r2SCAN+rVV10 gives AlB2N3 (Cm) (at a pressure of 4.5 GPa) a volume of 8.7 Å³ per atom.
HSE06 predicts that Ag2Se (Pn-3m) has a Poisson's ratio (Hill average) of 0.484, a longitudinal speed of sound in a polycrystal of 2.659 km/s, a transverse speed of sound in a polycrystal of 0.468 km/s and an elastic Debye temperature of 50.81 K. Measurements on Ag2Se (P212121) find a Debye temperature of 141 K (298 K).
LDA predicts that Al6CoGe2 (P-6) (-3% [11-20] uniaxial strain) has a density of states within about 0.2 eV of the Fermi level of 0.344 states/eV per atom.
HLE16 gives delafossite AgAlO2 (R-3m) (remark: doubtful) a hole mass (harmonic mean over directions) of 1.865 m_e.
PBEsol gives MnCr2Co5 (Cmmm) an elastic Debye temperature of 667.6 K.
SCAN0 predicts that Cd4SSe2Te (I-42m) has a calculated smallest direct gap of 2.376 eV.
rVV10 gives C6H8Cl6Cu2N4 (P-1) (-1.6% (001) biaxial strain) (remark: not the ground state; doubtful: the gap is so narrow that the bands may be inverted) a hole mass (harmonic mean over directions) of 1.485 m_e.
HSE06 gives Mg5Sc3 (Cmmm) an elastic Debye temperature of 423.3 K.
HSE06 gives AsGa5InN5 (P3m1) a density of states within about 0.4 eV of the Fermi level of 0.072 states/eV per atom.
BEEF-vdW predicts that Cr2NiO6Sn (R3) (remark: doubtful) has a hole mass (harmonic mean over directions) of 3.290 m_e.
OFR2 gives Hf7Rh6 (R-3m) a calculated band gap of 0.00 eV.
PBEsol gives GaN3Sc2 (Amm2) (remark: doubtful) an electron effective mass of 0.67 electron masses.